formula  space group  system  method  result
Hf2ZrC3  Immm  (010) surface, 4.6 Å film  PBEsol  E_surf 2.03 J/m2
CoFe3(010) surface  Cmmm  4.0 Å thin film  PBEsol  degree of spin polarisation around E_F -50.22 %; largest local magnetic moment (spin contribution) 2.648 μ_B
Pt3PdGe2Si2  Pm  -  PBEsol  mean nearest-neighbour (NN) distance of palladium for a coordination number of 10 2.699 Å; mean nearest-neighbour (NN) distance of platinum for a coordination number of 10 2.700 Å
SnCs2I4Cl2  I4/mmm  -  PBE  volume 44.7 Å3/atom
InTe  P63/mmc  nanosheet, 1L  PBE+D3(BJ)  formation enthalpy -0.19 eV per atom
ZrS2(100) surface  Pca21  9.6 Å thin film  MACE-MPA-0+D3(BJ) (machine-learned potential)  E_surf 1.27 J/m2
ZnMgO2  P3m1  -  PBE  volume 12.2 Å3/atom
MoTiN(100) surface  I-4m2  4.2 Å thin film  PBE  E_surf 1.72 J/m2